First-principles data

1. C$_{5}$H$_{5}$NICl (P-1, no. 2): r²SCAN+rVV10 conduction-band effective mass 4.10 m_e
2. marokite (Mn$_{2}$CaO$_{4}$): r²SCAN+U conduction-band effective mass 2.80 m_e
3. scandium zirconium oxide Sc$_{4}$Zr$_{3}$O$_{12}$ (P1, no. 1): r2SCAN conduction-band effective mass 4.80 m_e
4. full-Heusler AuBa$_{2}$Sb: r²SCAN+rVV10 conduction-band effective mass 0.20 m_e
5. lithium yttrium scandium selenide Li$_{3}$Y$_{2}$ScSe$_{6}$ (C2/m, no. 12): r2SCAN conduction-band effective mass 0.55 m_e
6. CaO$_{4}$ (P2/m, no. 10): r²SCAN+rVV10 conduction-band effective mass 23.00 m_e
7. Cs4RbK3F8 (R-3m): r2SCAN conduction-band effective mass 0.49 m_e
8. barium calcium magnesium chloride BaCaMgCl$_{6}$ (P-31c, no. 163): r²SCAN+rVV10 conduction-band effective mass 0.74 m_e